Calculated properties

According to LDA, ordered W0.75Mo0.25S1.25Se0.75 (Pm, monoclinic) (at 8 GPa) has a hole mass (harmonic mean over directions) of 0.620 m_e.
According to PBE, Pb3SnTe4 (P4/mmm, tetragonal) has a hole mass (harmonic mean over directions) of 0.091 m_e.
According to LDA, ordered Ga0.5Al0.5As (Cm, monoclinic) (-1% biaxial strain in the (001) plane) has a hole mass (harmonic mean over directions) of 0.179 m_e.
At the PBEsol level, HgZnSiSe2S2 (P-4) (+1.5% biaxial strain in the (110) plane) shows a hole mass (harmonic mean over directions) of 0.594 m_e, an energy relative to the unstrained cell of 2.341 meV/atom and a mean in-plane stress, positive in tension of 1.250 GPa.
At the LDA level, Al4N3P (Pm) shows a hole mass (harmonic mean over directions) of 0.388 m_e.
At the LDA level, potassium zirconate (Pnma, orthorhombic) (+4.5% shear strain between [001] and [010]) shows a hole mass (harmonic mean over directions) of 2.443 m_e.
According to r2SCAN+D3(BJ), SnSSe (Cm, monoclinic) (+2% biaxial strain in the (001) plane) has a hole mass (harmonic mean over directions) of 0.471 m_e, an energy relative to the unstrained cell of 4.150 meV/atom and a mean in-plane stress, positive in tension of 1.314 GPa.
According to WC, aluminum nitride (-1.6% biaxial strain in the (10-10) plane) has a hole mass (harmonic mean over directions) of 0.672 m_e.
At the r2SCAN level, ordered Ga0.2Al0.8P (Imm2, orthorhombic) (+1% uniaxial strain along [010], other dimensions held) shows a hole mass (harmonic mean over directions) of 0.335 m_e.
According to GFN1-xTB (tight binding), titanium dioxide (P3221, trigonal) (-0.75% biaxial strain in the (0001) plane) has a hole mass (harmonic mean over directions) of 2.648 m_e, an energy relative to the unstrained cell of 0.357 meV/atom and a mean in-plane stress, positive in tension of -0.465 GPa. In experiments on unstrained TiO2 (anatase, I41/amd), the hole mass is 0.8 m_e.
At the PBE level, silicon carbide (P3m1, trigonal) (+1% uniaxial strain along [0001]) shows a hole mass (harmonic mean over directions) of 0.627 m_e. Experiment gives unstrained SiC (4H, P63mc) a hole mass of 1 m_e (density-of-states).
At the r2SCAN+D3(BJ) level, SnZnO2 (P4mm, tetragonal) (remark: doubtful) shows a hole mass (harmonic mean over directions) of 1.105 m_e.
At the PBEsol level, ordered SnGe1.5Si0.5N4 (Cm, monoclinic) (+2.4% uniaxial strain along [001]) shows a hole mass (harmonic mean over directions) of 0.829 m_e, an energy relative to the unstrained cell of 6.449 meV/atom and a uniaxial stress, positive in tension of 8.036 GPa.
According to PBEsol, Ge2Sc2SeTe4 (Cm, monoclinic) (remark: doubtful) has a hole mass (harmonic mean over directions) of 0.490 m_e.
According to PBEsol, a two-dimensional crystal of GeSc2Te4 has a hole mass (harmonic mean over directions) of 0.258 m_e and a mean in-plane Young's modulus of the sheet of 87.70 N/m.
According to PBEsol, In2GaAlO6 (R3) (-1% uniaxial strain along [0001]) has a hole mass (harmonic mean over directions) of 1.738 m_e, an energy relative to the unstrained cell of 0.812 meV/atom and a uniaxial stress, positive in tension of -2.116 GPa.
At the PBE level, Mg4HfSiO8 (C2/m, monoclinic) (+2% uniaxial strain along [010], other dimensions held) (remark: doubtful) shows a hole mass (harmonic mean over directions) of 3.985 m_e.
At the LDA level, defect chalcopyrite zinc aluminum selenide (-2% uniaxial strain along [001]) shows a hole mass (harmonic mean over directions) of 0.398 m_e.
At the LDA level, Hf4SnO10 (C2/m, monoclinic) (remark: doubtful) shows a hole mass (harmonic mean over directions) of 0.868 m_e.
At the PBE level, Ba2SrSn3O9 (P-3m1, trigonal) (remark: doubtful) shows a hole mass (harmonic mean over directions) of 0.996 m_e.
According to PBE, tin dioxide (P6222, hexagonal) (remark: doubtful) has a hole mass (harmonic mean over directions) of 6.493 m_e.
According to LAK, ordered Cd0.875Zn0.125Se (P3m1, trigonal) has a hole mass (harmonic mean over directions) of 0.349 m_e.
At the PBEsol level, M'-YTaO4 (P2/c) (+1% biaxial strain in the (100) plane) shows a hole mass (harmonic mean over directions) of 1.892 m_e, an energy relative to the unstrained cell of 1.840 meV/atom and a mean in-plane stress, positive in tension of 2.635 GPa.
According to LDA, Ga2AlN3 (P3m1, trigonal) (+4.5% shear strain between [1-100] and [0001]) has a hole mass (harmonic mean over directions) of 0.464 m_e.